First-principles data

formula; symmetry; system; functional; remark; result
second transition state in the aqueous cleavage of the Si-O bond of Si(OSiH3)(CH3)2-OSiH3 (a cluster model of a low-k organosilicate) by HF with HCl; -; "3 further explicit waters, etchant at 1 mol/L, its parts already together, associative path; at this point: Si-O breaks"; ωB97M-V/SMD//B3LYP-D4; -; "WBI(Si–O_leaving) 0.18; partial charge on the central Si from IAO population analysis 1.72 e; partial charge on the leaving oxygen from intrinsic atomic orbital analysis -0.88 e"
HfO2 (hafnium dioxide); Pca21; Y–vacancy defect pair (YHf–VO), ground-state configuration in each charge state; DFT-r2SCAN; not checked against measurements; V_rel (q = 0) 4.3 Å3
the product complex of the gas-phase ligand exchange Al(C2H5)Cl2 + Zn(C2H5)2 → Al(C2H5)2Cl + Zn(C2H5)Cl; -; singlet; PW6B95-D3(BJ)//ωB97X-D3(BJ); not checked against measurements; enthalpy relative to the separated reactants at 298 K -122.5 kJ mol⁻¹
Pt(CH3)(CO)* dissociation into Pt(CO)* and CH3* on Pt(111); -; -; r2SCAN+rVV10//rev-vdW-DF2; this method puts whole depositions too far uphill; ΔE_r (each adsorbed species calculated separately) 0.00 eV
amorphous Ta2O5 with 4.7×10¹⁴ OH/cm²; -; "reaction O-Hf(NMe2)3* + H2O → O-Hf(NMe2)2(OH)* + HNMe2 (co-reactant's ligand exchange; following O-H* + Hf(NMe2)4 → O-Hf(NMe2)3* + HNMe2; the grafted Hf is bonded to one O and one OH of the surface), 1.27 nm² surface cell"; r2SCAN+rVV10; "not checked against measurements; one patch of a glass that a learned potential made; other bonds change too; the starting surface has a lower form"; "reaction energy from separated reactants to separated products -1.31 eV; pre-desorption reaction energy, from separated reactants to adsorbed products -1.80 eV; ΔE_des of the gaseous product 0.49 eV"
amorphous In-Zn oxide (In:Zn = 1:3); -; "O atom (bonded to 2 In and 2 Zn; 3.67 Å from the defect) at an O vacancy holding two H (charge +2; as one H on metal and a hydroxyl; the missing O was bonded to 3 In and 1 Zn; nearest metals Zn at 1.7 Å, In at 2.0 Å, In at 2.6 Å, In at 3.0 Å and In at 3.6 Å)"; DFT-r2SCAN; "such values missed their lab check; a learned potential made the glass"; "¹⁷O quadrupolar coupling constant C_Q 2.66 MHz; quadrupole asymmetry parameter η 0.85"
Ti on Hf's site near the interface of amorphous HfO2 on amorphous InGaZn4O7; -; 0.7 Å into the amorphous HfO2 from interface 1, at a site bonded to 5 O; DFT-HSE06; "one site in one model; shallow levels aren't counted"; charge state stable throughout the band gap of amorphous InGaZn4O7 0.00 e
fivefold-coordinated site on GaF3(01-12); -; reaction Ga(C2H5)2* + F* → Ga vacancy + GaF(C2H5)2(g) at a top Ga atom (originally bonded to 5 F), 2.01 nm² surface cell; RPBE//r2SCAN+rVV10; "not checked against measurements; a state may be metastable"; desorption energy (E_des) of the etch product 0.94 eV
α-aluminium oxide; R-3c; Ge–La defect pair (GeAl–LaAl), charge +2, spin 1/2, about C1 symmetry, nucleus: Ge with 6 O at 1.87 to 1.94 Å, part of the defect, 5.34 Å from the atom with the most spin; DD-PBE0 on HSE06 geometries; -; "nuclear quadrupole coupling constant C_Q of ⁷³Ge -5.30 MHz; net unpaired spin inside the atomic Voronoi polyhedron 0.000 electrons"
SiF2–NH linkage (Si–N) in the cyclic silicon nitride cluster SiF2NH(SiH2NH) cleaved by HF together with H3O⁺ in aqueous solution; -; 3 extra explicit H2O, [preassociated etchant] = 1 M, associative mechanism; r2SCAN-D4/SMD//B3LYP-D4; "this method missed its lab check; in ωB97M-V/SMD it lies below a neighboring minimum, so is no barrier from that side; a structure keeps a stray imaginary mode"; ΔG‡(TS2) with respect to the separated reactants for Si–N bond scission at 25 °C -82.4 kJ mol⁻¹
amorphous In-Ga-Zn oxide (In:Ga:Zn = 1:1:2); -; 90 O atoms, defect-free, quenched sample 7; DFT-r2SCAN; "such values missed their lab check; a learned potential made the glass"; "absolute oxygen-17 quadrupolar coupling C_Q averaged over all oxygen atoms 3.54 MHz; average magnitude of C_Q(¹⁷O) for the 40 O atoms bonded to 3 metals 4.83 MHz; average magnitude of C_Q(¹⁷O) for the 49 O atoms bonded to 4 metals 2.48 MHz"
4H-silicon carbide; -; complex formed by vanadium on the Si site and a native C interstitial, 4H polytype, charge 0, spin 1/2, on the quasi-cubic site of Si, about Cs symmetry, nucleus: Si with 4 C at 1.86 to 1.90 Å, 3.11 Å from the atom with the most spin, mean of 2 alike; DFT-HSE06; -; "net unpaired spin inside the atomic Voronoi polyhedron 0.007 electrons; s-orbital spin population in the atom's PAW sphere 0.003 electrons; p-orbital spin population in the atom's PAW sphere 0.004 electrons; d-orbital spin population in the atom's PAW sphere -0.001 electrons"
zinc-blende gallium(III) arsenide; F-43m; C–vacancy defect pair (CAs–VAs), spin state with total moment 1 μB for defect charge +1 and 0 μB for defect charge 0; DD-r2SCAN; "one charge is never the lowest (negative U); one vibration describes it poorly; such values missed their lab check"; "effective harmonic phonon energy of the q = +1 potential energy curve in the +1/0 configuration coordinate diagram 9 meV; Huang–Rhys S of the final charge state 0 after a vertical transition at the geometry of charge state +1 54; effective harmonic phonon energy of the q = 0 potential energy curve in the +1/0 configuration coordinate diagram 12 meV; emission bandwidth at 0 K for electron capture by a center of charge +1 0.13 eV"
ordered Mg0.125Zn0.875Se; F-43m; interstitial F (F_i), atomically ordered alloy; DD-RSH-CAM; "a lower state may be missing; this method missed its lab check"; "maximum stable charge state 1 e; lowest stable charge state q -1 e"
a-InGaZnO (In:Ga:Zn = 2:1:3); -; "Zn atom (neighbours O at 1.91, 1.95, 2.12, 2.24 and 2.31 Å; nearest metal Zn at 2.67 Å; 3.49 Å from the defect) at an O vacancy (charge +2; the missing O was bonded to 3 In and 1 Zn; nearest metals In at 2.3 Å, In at 2.3 Å, In at 2.4 Å, Zn at 2.8 Å and Zn at 3.3 Å)"; LAK ΔSCF on r2SCAN geometries; "not checked against measurements; a learned potential made the glass; without the cell's charged background, about 0.2 eV higher per unit of positive charge"; Zn 2p core-level shift (CLS) from the mean Zn binding energy in the pristine film 0.27 eV
Si3H8* → SiH3SiHSiH3* + H* on F-precovered, Si-terminated NbSi2(10-12) (16.3 F/nm²); -; surface cell area 1.53 nm²; harmonic transition-state theory on RPBE//rev-vdW-DF2; "the layer has a lower arrangement that the search missed; the surface itself rearranges; counts from the reactant's rearranged layer; may include a further rebuilding of the surface"; base-10 logarithm of the reaction probability per incident gas molecule at 300 °C, if not blocked by the layer -20.9